Ir(111) slab with a p(2×2) array of O adatoms in threefold fcc positions (¼ monolayer), surface Ir atom (bonded to O and 9 Ir, and to In of the adsorbate; 1.2 Å below the adsorbate-free surface's top heavy atom; one of 3 alike) beside intact adsorbed InCl3, coverage 0.98 per nm² by RPBE ΔSCF on r2SCAN+rVV10 geometries (remark: its lab check passed, but had no case like this; partly dissociated, with a bond stretched by over 18%) → core-level Ir 4f7/2 binding energy (from the Fermi level, calibrated to one measured line) 60.64 eV, core-level Ir 4f7/2 binding-energy shift (relative to the substrate's own line) -0.17 eV